With SevenNet-l3i5 (machine-learned potential), we obtain for InAl₃P₄ [P4̄3m, cubic] (+1% isotropic strain within the (001) plane) a lowest zone-centre optic mode frequency (negative when imaginary) of 101.9 cm⁻¹.

Calculations on NiAs-type molybdenum mononitride (+1.5% isotropic strain within the (0001) plane) with WC yield a DOS within ~0.2 eV of E_F of 0.463 states/eV per atom and a mean Fermi speed of 6.883 10⁵ m/s.

With GGA-PBEsol, we obtain for Sc4AlGaN6 [C2] (on the lattice of Sc4AlInN6) a computed band gap of 0.7 eV.

Calculations on Ti₃Sr₂BaO₉ [P3̄m1, trigonal] with r2SCAN meta-GGA yield a unit-cell edge length a of 5.577 Å, a unit-cell parameter c of 6.824 Å, a mass density of 5.421 g/cm³, an average distance from each atom to its closest neighbor of 2.129 Å, a d_min(O–first shell) of 1.968 Å and a distance from O to its farthest first-shell neighbor of 1.976 Å.

Calculations on Mg2CdZnO4 [Pm] (+1.6% biaxial strain in the (001) plane) with HSE06@PBE yield a computed lowest direct bandgap of 2.744 eV.

Calculations on Ge₄SSe₂Te [C2/m, monoclinic] with GGA-PBEsol yield a mass density of 5.785 g/cm³, an average distance from each atom to its closest neighbor of 2.764 Å, a unit-cell edge length a of 13.14 Å, a lattice parameter b of 3.956 Å, a unit-cell parameter c of 6.811 Å and a conventional unit-cell parameter β of 99.62 deg.

With GGA-PBE, we obtain for CoRh [P3̄m1, trigonal] a formation enthalpy of 0.1 eV per atom.

With GGA-PBEsol, we obtain for WNb₃O₈ [C2/m, monoclinic] (+1.5% uniaxial strain parallel to [010]) a distance from O to its farthest first-shell neighbor of 2.076 Å and an average lateral strain of -0.439 %.

With GGA-PBEsol, we obtain for perovskite TaSrNO₂ [I4/mcm, tetragonal] a hole effective mass m_h* harmonically averaged over directions of 0.371 m_0.

Calculations on W₂ThLaB₈ [Amm2, orthorhombic] (+1.5% isotropic strain within the (001) plane) with r²SCAN+D3(BJ)-ATM+SOC yield a DOS within ~0.4 eV of E_F of 0.246 states/eV per atom, an energy difference ΔE with respect to the unstrained lattice of 7.750 meV atom⁻¹ and a direction-averaged in-plane stress σ_ip (positive for tension) of 6.882 GPa.

Calculations on Ti6CN5 [P2/m] with GGA-PBE (remark: doubtful: it includes the strain energy of another functional's geometry) yield a formation enthalpy of -1.6 eV per atom.

Calculations on InLiO [P4/mmm] (at 7.5 GPa) with PW91 yield a DOS within ~0.2 eV of E_F of 0.142 states/eV per atom.